Calculated properties

With hybrid DFT (HSE06), we obtain for rhodium at an interstitial site (Rh<sub>i</sub>) in α-Al<sub>2</sub>O<sub>3</sub> (R-3c, no. 167) (charge +2, spin 1/2, about Ci symmetry, nucleus: Al with 6 O at 1.80 to 2.09 Å and 1 Rh at 2.27 Å, 2.27 Å from the atom with the most spin, mean of 2 alike) (remark: the isotropic part lacks core polarization) an isotropic component of the aluminum-27 hyperfine interaction of -11.1 MHz and an axial part b of the aluminum-27 hyperfine interaction (A∥ = A<sub>iso</sub> + 2b) of 0.80 MHz. With r2SCAN on HSE06 geometries, we obtain for a vacant aluminum site paired with germanium on the aluminum site (VAl–GeAl) in wurtzite AlN (charge 0, spin 1, about C1 symmetry, nucleus: Al with 4 N at 1.87 to 1.90 Å, 3.17 Å from the atom with the most spin) (remark: the isotropic part lacks core polarization) an isotropic component of the aluminum-27 hyperfine interaction of -13.6 MHz and an axial part b of the aluminum-27 hyperfine interaction (A∥ = A<sub>iso</sub> + 2b) of 0.35 MHz.